First-principles data

PET-OMAD-S (machine-learned potential) gives rhombohedral Be₅Zr (R32, no. 155) an E_form of 0.3 eV/atom. PET-OMat-S+D3(BJ) (machine-learned potential) gives monoclinic AgCu₂TeS₃Cl (Cm, no. 8) an E_form of -0.3 eV/atom. DFT-PBEsol gives Na2Li2AgCl3Br2 (Imm2) an E_form of -1.5 eV/atom. DFT-PBEsol gives triclinic Al₁₂Mo₂WTi (P1̄, no. 2) (remark: doubtful: it includes the strain energy of another functional's geometry) an E_form of -0.3 eV/atom. DFT (LDA) gives Sn2GeSiO8 (Imm2) an E_form of -2.1 eV/atom. LAK predicts that monoclinic Ge₆SnC (Cm, no. 8) (remark: doubtful: it includes the strain energy of another functional's geometry) has an E_form of 0.4 eV/atom. DFT-r2SCAN gives orthorhombic ordered Ga₀.₅Al₀.₅Sb₀.₇₅As₀.₂₅ (Fmm2, no. 42) (remark: doubtful: it includes the strain energy of another functional's geometry) an E_form of -0.3 eV/atom. DFT-PBEsol predicts that orthorhombic ordered Rb₀.₅K₀.₅NbO₃ (Amm2, no. 38) has an E_form of -2.6 eV/atom.